Computed values

compound	space group	system	method	result
SrNiO₂	Cmcm, #63	moments aligned ferromagnetically	DFT (PBE)	density of states within about 0.4 eV of the Fermi level 0.400 states/eV per atom; spin polarisation near the Fermi level -29.88 %; largest spin moment on one atom 0.448 μB
WMo₇N₈	P2/m, #10	+1% axial strain in the [100] direction	DFT (PBE)	density of states within about 0.4 eV of the Fermi level 0.414 states/eV per atom; energy relative to the unstrained cell 1.621 meV/atom; uniaxial stress, positive in tension 5.074 GPa
MgCr₆Al₂GaAs₃	P6̄m2, #187	+0.5% biaxial strain parallel to (0001)	DFT (LDA)	density of states within about 0.4 eV of the Fermi level 0.755 states/eV per atom
SbVSe₂Te₂	P2/m, #10	-1% biaxial strain parallel to (100)	DFT (PBEsol)	density of states within about 0.4 eV of the Fermi level 0.458 states/eV per atom; largest spin moment on one atom 1.057 μB; mean in-plane stress, positive in tension -0.933 GPa
Bi₃Sb₃Se₄S₂	P3m1, #156	at 4.5 GPa	rev-vdW-DF2	density of states within about 0.4 eV of the Fermi level 0.177 states/eV per atom
AuAg₉In₂	Cmmm, #65	at 12 GPa	PBE+D3(BJ)	density of states within about 0.4 eV of the Fermi level 0.282 states/eV per atom
B₄N₃As	Amm2, #38	using the B₄N₃P cell parameters	rVV10	density of states within about 0.4 eV of the Fermi level 0.064 states/eV per atom
Nb₅Si₃	I4/mcm, #140	+2% biaxial strain parallel to (001)	SCAN	density of states within about 0.4 eV of the Fermi level 0.399 states/eV per atom
Ag₂CuSn₃	P6₃/mmc, #194	-	rev-vdW-DF2	density of states within about 0.4 eV of the Fermi level 0.344 states/eV per atom
TaSiC₂	P3m1, #156	-	DFT (PBEsol)	density of states within about 0.4 eV of the Fermi level 0.306 states/eV per atom
Si2CGe	P3m1	-1.5% biaxial strain in the (0001) plane	GFN1-xTB (tight binding)	density of states within about 0.4 eV of the Fermi level 0.108 states/eV per atom; energy relative to the unstrained cell 5.442 meV/atom; mean in-plane stress, positive in tension -3.337 GPa
black As	-	-	LAK	density of states within about 0.4 eV of the Fermi level 0.054 states/eV per atom